gas-phase abstraction Ru(C2H5)Cp(CO)2 + NH2 → Ru(CH3CH)Cp(CO)2 + NH3; ωB97X-D3(BJ); molar reaction entropy ΔrS at T = 298 K and p = 1 bar: 11.7 J/(mol K); ΔZPE of reaction: 2.1 kJ mol⁻¹
the gas-phase reaction Ru(tmm)(CO)2 + Si(CH3)(OSiH3)3 → Ru(Si(OSiH3)3)(CH3)(tmm)(CO)2, second reactant: a molecular model of a methyl; surface modeled: a low-k organosilicate; tmm: trimethylenemethane; ωB97X-D3(BJ) (remark: the pair has a much lower bound form, so the molecule may stay on the site instead); molar reaction entropy ΔrS at T = 298 K and p = 1 bar: -208.9 J/(mol K); ΔZPE of reaction: 7.8 kJ mol⁻¹
gas-phase oxidative addition Ir(C2H4)Cp + SiH2Cl2 → IrH(SiHCl2)(C2H4)Cp; ωB97X-D3(BJ); molar reaction entropy ΔrS at T = 298 K and p = 1 bar: -181.7 J/(mol K); ΔZPE of reaction: 12.2 kJ mol⁻¹
gas-phase abstraction reaction of Al(C2H5)3 with CH3 to give Al(CH3CH)(C2H5)2 and CH4; ωB97X-D3(BJ); molar reaction entropy ΔrS at T = 298 K and p = 1 bar: 0.8 J/(mol K); ΔZPE of reaction: 7.0 kJ mol⁻¹
gas-phase reaction WCl5 + Si(NH2)3 → WCl4 + SiCl(NH2)3, second reactant: a molecular model of a K centre, which is a threefold Si with an unpaired electron; surface modeled: silicon nitride; ωB97X-D3(BJ) (remark: the pair has a much lower bound form, so the molecule may stay on the site instead); molar reaction entropy ΔrS at T = 298 K and p = 1 bar: -4.5 J/(mol K); ΔZPE of reaction: 4.4 kJ mol⁻¹
gas-phase silylation Pt(MeCp)(CH3)3 + SiH2Cl2 → Pt(SiHCl2)(MeCp)(CH3)2 + CH4; ωB97X-D3(BJ); molar reaction entropy ΔrS at T = 298 K and p = 1 bar: -43.3 J/(mol K); ΔZPE of reaction: 3.5 kJ mol⁻¹
Ru(CH2CHCHCH2)(CO)2 + SiH2Cl2 → RuH(CH2CHCHCH2)(SiHCl2)(CO)2 (gas phase, oxidative addition); ωB97X-D3(BJ) (remark: a species has a lower, rearranged form; the path may end in a higher isomer of the product); molar reaction entropy ΔrS at T = 298 K and p = 1 bar: -186.1 J/(mol K); ΔZPE of reaction: 5.7 kJ mol⁻¹
gas-phase insertion pathway from IrCl(CO)3 + SiH2 to Ir(SiH2Cl)(CO)3; ωB97X-D3(BJ); molar reaction entropy ΔrS at T = 298 K and p = 1 bar: -145.2 J/(mol K); ΔZPE of reaction: 16.3 kJ mol⁻¹
gas-phase reaction Hf(CH3O)(MeCp)2(CH3) + C6H5OH → Hf(OC6H5)(CH3O)(MeCp)(CH3) + MeCpH, second reactant: a molecular model of a phenolic hydroxyl; surface modeled: an oxidised carbon mask, or a resist; MeCpH: 1-methylcyclopentadiene; ωB97X-D3(BJ); molar reaction entropy ΔrS at T = 298 K and p = 1 bar: 35.1 J/(mol K); ΔZPE of reaction: -8.4 kJ mol⁻¹
gas-phase oxidative addition Rh(C2H4)Cp + H2O → RhH(C2H4)Cp(OH); ωB97X-D3(BJ); molar reaction entropy ΔrS at T = 298 K and p = 1 bar: -150.3 J/(mol K); ΔZPE of reaction: 7.2 kJ mol⁻¹
the gas-phase reaction HN(CH3)2 + cyclo[CH2SiH2CH2SiH2] → CH3N(CH3)SiH2CH2SiH2CH3, second reactant: a molecular model of a carbosilane ring of two Si; surface modeled: a low-k organosilicate; ωB97X-D3(BJ); molar reaction entropy ΔrS at T = 298 K and p = 1 bar: -142.4 J/(mol K); ΔZPE of reaction: 4.2 kJ mol⁻¹
gas-phase reaction HN(CH3)2 + cyclo[NHSiH2NHSiH2] → CH3N(CH3)SiH2NHSiH2NH2, second reactant: a molecular model of a silazane ring of two Si; surface modeled: silicon nitride; ωB97X-D3(BJ) (remark: a structure keeps a stray imaginary mode); molar reaction entropy ΔrS at T = 298 K and p = 1 bar: -135.8 J/(mol K); ΔZPE of reaction: 3.0 kJ mol⁻¹
gas-phase oxidative addition Ir(C2H4)Cp + H2 → IrH2(C2H4)Cp; ωB97X-D3(BJ); molar reaction entropy ΔrS at T = 298 K and p = 1 bar: -126.0 J/(mol K); ΔZPE of reaction: 24.8 kJ mol⁻¹
gas-phase ligand exchange between In(CH3)3 and AlCl3 to form In(CH3)2Cl and Al(CH3)Cl2; ωB97X-D3(BJ); molar reaction entropy ΔrS at T = 298 K and p = 1 bar: 7.2 J/(mol K); ΔZPE of reaction: 2.2 kJ mol⁻¹
gas-phase reaction Al(CH3CH(CH3)O)(CH3)2 + Si(OH)(OSiH3)3 → Al(OSi(OSiH3)3)(CH3)2 + CH3CH(CH3)OH, second reactant: a molecular model of a lone silanol; surface modeled: silica; ωB97X-D3(BJ) (remark: the pair has a much lower bound form, so the molecule may stay on the site instead; the new group bends back onto the metal, which a surface may not allow); molar reaction entropy ΔrS at T = 298 K and p = 1 bar: -47.4 J/(mol K); ΔZPE of reaction: 5.8 kJ mol⁻¹
the gas-phase ligand exchange SiH3N(CH3)2 + AlH(CH3)2 → SiH4 + Al(N(CH3)2)(CH3)2; ωB97X-D3(BJ); molar reaction entropy ΔrS at T = 298 K and p = 1 bar: -39.6 J/(mol K); ΔZPE of reaction: 1.2 kJ mol⁻¹
gas-phase abstraction reaction of AlCl3 with CH3 to give AlCl2 and CH3Cl; ωB97X-D3(BJ); molar reaction entropy ΔrS at T = 298 K and p = 1 bar: 15.2 J/(mol K); ΔZPE of reaction: 16.2 kJ mol⁻¹
RuCl2(CO)2 + HCl → RuHCl3(CO)2 (gas phase, oxidative addition); ωB97X-D3(BJ); molar reaction entropy ΔrS at T = 298 K and p = 1 bar: -137.3 J/(mol K); ΔZPE of reaction: 7.1 kJ mol⁻¹
bimolecular gas-phase abstraction step H + AlH(CH3)2 → AlH(CH2)(CH3) + H2; ωB97X-D3(BJ); molar reaction entropy ΔrS at T = 298 K and p = 1 bar: 12.9 J/(mol K); ΔZPE of reaction: -5.6 kJ mol⁻¹
gas-phase silyl group transfer between MoO2F2 and SiH2Cl2 producing MoO2(SiHCl2)F and HF; ωB97X-D3(BJ) (remark: a species has a lower, rearranged form); molar reaction entropy ΔrS at T = 298 K and p = 1 bar: -8.4 J/(mol K); ΔZPE of reaction: -2.6 kJ mol⁻¹
vapor-phase reaction between the acetylacetonato complex Rh(acac) and NH3 yielding RhH(acac)(NH2), acac: acetylacetonate; ωB97X-D3(BJ) (remark: a ground state's spin is unsure); molar reaction entropy ΔrS at T = 298 K and p = 1 bar: -160.9 J/(mol K); ΔZPE of reaction: 2.5 kJ mol⁻¹
gas-phase silyl group transfer between AlCl3 and Si2H6 producing Al(SiH3)Cl2 and SiH3Cl; ωB97X-D3(BJ); molar reaction entropy ΔrS at T = 298 K and p = 1 bar: 22.8 J/(mol K); ΔZPE of reaction: 0.8 kJ mol⁻¹
RhCl(CO) + HCl → RhHCl2(CO) (gas phase, oxidative addition); ωB97X-D3(BJ); molar reaction entropy ΔrS at T = 298 K and p = 1 bar: -135.7 J/(mol K); ΔZPE of reaction: 8.9 kJ mol⁻¹
RhH(CO)3 + H2O → RhH2(OH)(CO)3 (gas phase, oxidative addition); ωB97X-D3(BJ) (remark: a species has a lower, rearranged form); molar reaction entropy ΔrS at T = 298 K and p = 1 bar: -147.0 J/(mol K); ΔZPE of reaction: 5.9 kJ mol⁻¹
RhCl(CO) + SiH2Cl2 → Rh(SiH2Cl)Cl2(CO) (gas phase, oxidative addition); ωB97X-D3(BJ); molar reaction entropy ΔrS at T = 298 K and p = 1 bar: -161.1 J/(mol K); ΔZPE of reaction: 4.1 kJ mol⁻¹
gas-phase ligand exchange between Ga(CH3)3 and Al(CH3)2Cl to form Ga(CH3)2Cl and Al(CH3)3; ωB97X-D3(BJ); molar reaction entropy ΔrS at T = 298 K and p = 1 bar: -2.5 J/(mol K); ΔZPE of reaction: -0.7 kJ mol⁻¹
gas-phase abstraction reaction of IrH(CO)4 with OH to give Ir(CO)4 and H2O; ωB97X-D3(BJ); molar reaction entropy ΔrS at T = 298 K and p = 1 bar: 4.5 J/(mol K); ΔZPE of reaction: 10.8 kJ mol⁻¹
gas-phase ligand exchange between In(CH3)3 and Si2H6 to form InH(CH3)2 and CH3SiH2SiH3; ωB97X-D3(BJ); molar reaction entropy ΔrS at T = 298 K and p = 1 bar: 2.8 J/(mol K); ΔZPE of reaction: 0.6 kJ mol⁻¹
SiH(CH3)3 + HCOOH → Si(CH3)3(OCHO) + H2 (gas-phase protonolysis); ωB97X-D3(BJ); molar reaction entropy ΔrS at T = 298 K and p = 1 bar: -40.0 J/(mol K); ΔZPE of reaction: -19.3 kJ mol⁻¹
gas-phase ligand exchange between IrF6 and TiCl4 to form IrClF5 and TiCl3F; ωB97X-D3(BJ); molar reaction entropy ΔrS at T = 298 K and p = 1 bar: 28.0 J/(mol K); ΔZPE of reaction: -0.9 kJ mol⁻¹
the gas-phase oxidative addition Co(CH2CHCH2)(CO)2 + Si2H6 → Co(CH2CHCH2)(SiH3)2(CO)2; ωB97X-D3(BJ) (remark: the bond is only partly broken in the product); molar reaction entropy ΔrS at T = 298 K and p = 1 bar: -184.9 J/(mol K); ΔZPE of reaction: 14.5 kJ mol⁻¹
gas-phase abstraction reaction of NiCl2 with SiH3 to give NiCl and SiH3Cl; ωB97X-D3(BJ); molar reaction entropy ΔrS at T = 298 K and p = 1 bar: -8.1 J/(mol K); ΔZPE of reaction: 9.5 kJ mol⁻¹